First-principles data

According to r2SCAN meta-GGA, Ge₂HfN₈Si₃ (C2, no. 5) (ε_biax = -1% in the (001) plane) has an a-axis length of 9.455 Å, a b-axis lattice constant of 6.570 Å, a c lattice constant of 6.511 Å, a mass per unit volume of 5.747 g cm⁻³, an average nearest-neighbor distance ⟨dNN⟩ of 1.759 Å and a distance from silicon to the closest atom in its first coordination shell of 1.696 Å.
According to DFT (PBEsol), Co₃Pd (C2/m, no. 12) (NSP calculation) has an a-axis length of 8.246 Å, a b-axis lattice constant of 2.527 Å, a c lattice constant of 4.360 Å, a mass per unit volume of 10.53 g cm⁻³ and an average nearest-neighbor distance ⟨dNN⟩ of 2.427 Å.
According to DFT (PBE), TaW₆ (Fmmm, no. 69) (ε_biax = +1% in the (010) plane) has an a-axis length of 3.228 Å, a b-axis lattice constant of 4.491 Å, a c lattice constant of 31.95 Å, a mass per unit volume of 18.41 g cm⁻³, an average nearest-neighbor distance ⟨dNN⟩ of 2.765 Å and a distance from tantalum to the closest atom in its first coordination shell of 2.765 Å.
At the DFT-LDA level, BaCaHfO₆Ti (I-4, no. 82) (under 7.5 GPa pressure) shows an a-axis length of 5.472 Å, a c lattice constant of 7.968 Å, a mass per unit volume of 6.957 g cm⁻³, an average nearest-neighbor distance ⟨dNN⟩ of 2.062 Å, a distance from titanium to the closest atom in its first coordination shell of 1.930 Å and a maximum distance from Ti to its first-shell neighbors of 1.946 Å.
At the DFT (PBE) level, K₂NbO₆Ta (P4/mmm, no. 123) shows an a-axis length of 4.025 Å, a c lattice constant of 8.051 Å, a mass per unit volume of 5.703 g cm⁻³, an average nearest-neighbor distance ⟨dNN⟩ of 2.178 Å, a distance from niobium to the closest atom in its first coordination shell of 2.013 Å and a maximum distance from Nb to its first-shell neighbors of 2.013 Å.
In experiments on SiTa3 (P42/n), a = 10.193, c = 5.175 Å (PTi3 type) and the density is 14.11 g/cm³ (PTi3 type). According to r2SCAN meta-GGA, Ti3P-type SiTa₃ has an a-axis length of 10.17 Å, a c lattice constant of 5.191 Å, a mass per unit volume of 14.12 g cm⁻³ and an average nearest-neighbor distance ⟨dNN⟩ of 2.575 Å.
In the lab, AsGa (F-43m) shows a = 5.653 Å (zincblende, table headed low temperature) and a density of 5.32 g/cm³ (semi-insulating). At the DFT (PBEsol) level, ZB AsGa shows an a-axis length of 5.663 Å, a mass per unit volume of 5.290 g cm⁻³ and an average nearest-neighbor distance ⟨dNN⟩ of 2.452 Å.
According to DFT (PBE), MoN₂W (P-3m1, no. 164) (ε_biax = -1% in the (0001) plane) has an a-axis length of 2.829 Å, a c lattice constant of 5.786 Å, a mass per unit volume of 12.75 g cm⁻³, an average nearest-neighbor distance ⟨dNN⟩ of 2.180 Å, a distance from molybdenum to the closest atom in its first coordination shell of 2.186 Å and a maximum distance from Mo to its first-shell neighbors of 2.186 Å.